Task: estimate the r²SCAN result for tetragonal double perovskite Sr2CdWO6 (I4/m).
Answer: field gradient Vzz (W) 4.67 ×10²¹ V/m² and field gradient's asymmetry (W) 0.00

Task: estimate the r2SCAN+rVV10 result for monoclinic Hg(SeH)Br (Cm).
Answer: field gradient Vzz (H) 1.37 ×10²¹ V/m², field gradient's asymmetry (H) 0.03, quadrupole coupling size (H) 0.095 MHz, highest NQR line (H) 0.072 MHz, field gradient Vzz (Se) -17.5 ×10²¹ V/m² and field gradient's asymmetry (Se) 0.95

Task: estimate the r2SCAN+rVV10 result for orthorhombic Rb2NaInAs2 (Ibam).
Answer: field gradient Vzz (As) -14.4 ×10²¹ V/m², field gradient's asymmetry (As) 0.06, quadrupole coupling size (As) 108 MHz and highest NQR line (As) 54.1 MHz

Task: estimate the r²SCAN result for orthorhombic Hf6Zn5Ga (Immm).
Answer: field gradient Vzz (Ga) -0.27 ×10²¹ V/m², field gradient's asymmetry (Ga) 0.56, quadrupole coupling size (Ga) 1.11 MHz and highest NQR line (Ga) 0.580 MHz

Task: estimate the r2SCAN+rVV10 result for hexagonal Li3Ca3Bi2Sb (P-62m).
Answer: field gradient Vzz (Sb) -2.69 ×10²¹ V/m², field gradient's asymmetry (Sb) 0.00, quadrupole coupling size (Sb) 35.3 MHz and highest NQR line (Sb) 10.6 MHz

Task: estimate the r²SCAN result for hexagonal HfMn6Ga2Sn4 (P6/mmm).
Answer: field gradient Vzz (Hf) -8.27 ×10²¹ V/m², field gradient's asymmetry (Hf) 0.00, quadrupole coupling size (Hf) 674 MHz, highest NQR line (Hf) 144 MHz, field gradient Vzz (Mn) -3.51 ×10²¹ V/m² and field gradient's asymmetry (Mn) 0.01

Task: estimate the r2SCAN+rVV10 result for triclinic PtS2Cl6 (P-1).
Answer: field gradient Vzz (S) -29.2 ×10²¹ V/m², field gradient's asymmetry (S) 0.37, quadrupole coupling size (S) 49.1 MHz and highest NQR line (S) 25.1 MHz

Q: What does r2SCAN+U give for SrCuVO4(OH) (P212121)?
A: The field gradient Vzz (H) is 3.38 ×10²¹ V/m², the field gradient's asymmetry (H) is 0.04, the quadrupole coupling size (H) is 0.234 MHz and the highest NQR line (H) is 0.178 MHz.